Calculated properties

At the DD-PBE0 on HSE06 geometries level, the V_Zn-W_In associate in indium gallium zinc oxide [P2/m] (Ga and Zn ordered in rows, charge +2, spin 1/2, on the In site with 6 O at a mean 2.19 Å, about C1 symmetry, nucleus: In with 6 O at 2.13 to 2.29 Å, 3.27 Å from the atom with the most spin) (remark: not fully relaxed) shows a C_Q(¹¹⁵In) of 197 MHz and a local spin population from Voronoi analysis of -0.001 electrons.

At the PBEsol on HSE06 geometries level, the Na_In defect in bixbyite indium sesquioxide [Ia-3] (charge -1, spin 1/2, on the In site with 6 O at a mean 2.18 Å, about C1 symmetry, nucleus: In with 6 O at 2.13 to 2.25 Å, 2.22 Å from the atom with the most spin) (remark: this charge is never the stable one) shows a C_Q(¹¹⁵In) of 151 MHz and a local spin population from Voronoi analysis of -0.005 electrons.